Computed values

A sheet of CdCl2-type CoCl2 [R-3m] (3 layers) was studied in r2SCAN+rVV10, where its mean NN distance equals 2.426 Å, its vertical distance between the top and bottom atoms equals 14.14 Å and its average layer-to-layer distance equals 5.740 Å. Within r2SCAN+rVV10, the (101) surface plane of cobalt distannide [I4/mcm, No. 140] (film thickness 8.2 Å) is found to have a calculated band gap of 0.00 eV. Within HSE, a (100) slab of zirconium titanate (ca. 8 Å thick) is found to have a calculated band gap of 4.53 eV. Within r²SCAN, the (0001) surface plane of MoPb₂ [P6₂22, No. 180] (film thickness 10.1 Å) is found to have a calculated band gap of 0.00 eV. Within GGA-PBEsol, the (101̄0) surface plane of ZrTaC₂ [R3̄m, No. 166] (film thickness 3.7 Å) is found to have a mean NN distance of 2.126 Å, a slab thickness between the outermost nuclei of 2.425 Å and a shortest interatomic distance of 2.056 Å. The (0001) surface plane of 2H-metallic silver (film thickness 7.1 Å) was studied in DFT-LDA, where its D(E) averaged from about 0.2 eV below to about 0.2 eV above EF equals 0.294 states/eV per atom. Within r2SCAN+rVV10, a 2D sheet of graphite (carbon) [P6₃/mmc, No. 194] (4L) (remark: without LO-TO splitting) is found to have a top zone-centre optical mode of 1607 cm-1. A 2D sheet of Janus SnSSe (4L) was studied in PBE+D3(BJ), where its mean NN distance equals 2.639 Å, its vertical distance between the top and bottom atoms equals 20.90 Å and its average layer-to-layer distance equals 5.940 Å. Fe2P-type Pt₂Ge [P6̄2m, No. 189] was studied in GGA-PBE, where its formation enthalpy equals -0.35 eV atom⁻¹. Within PBEsol+D3(BJ), a neutral O interstitial in AlCl3 [C2/m] (under -1.5% of biaxial strain in the (001) plane, 32-atom cell, Al-rich) (remark: doubtful: it includes the strain energy of another functional's geometry) is found to have a defect formation enthalpy ΔHf of -0.11 eV. The (100) surface plane of Ga₂Al₃Sb₅ [Imm2, No. 44] (film thickness 4.4 Å) was studied in GGA-PBEsol, where its ionization energy equals 5.02 eV. BaSrBi3Sb3 [P-4m2] was studied in PBEsol+D3(BJ), where its D(E) averaged from about 0.4 eV below to about 0.4 eV above EF equals 0.574 states/eV per atom.